In experiments on MoO3 (Pnma), the optical gap is 3.05 eV (direct edge, optical spectra). Within rev-vdW-DF2, α-MoO3 in Pnma is found to have a calculated bandgap of 1.75 eV.
Within DFT-HSE06, Nb1 O7 Y3 in #62 (constrained to the La3NbO7 lattice) is found to have a calculated bandgap of 4.46 eV.
C2H8FN4O4P in #9 was studied in DD-r2SCANH, where its calculated bandgap equals 9.31 eV.
Al2 Cu12 Li1 Mg1 in #44 (+0.8% (010) biaxial strain) was studied in DFT-PBEsol, where its calculated bandgap equals 0.00 eV.
BeCuGaSe3 in P1 (Cm order with 71% unlike pairs) was studied in TM, where its calculated bandgap equals 0.84 eV.
In1 Sr2 in #189 was studied in WC, where its calculated bandgap equals 0.00 eV.
C4 Ta1 W2 Zr1 in #12 was studied in DFT-HSE06, where its calculated bandgap equals 0.00 eV.
Hf1 N4 V1 Zr2 in #5 (↑↓↑↓ spin stacking of (110) planes) was studied in HISS, where its calculated bandgap equals 0.00 eV.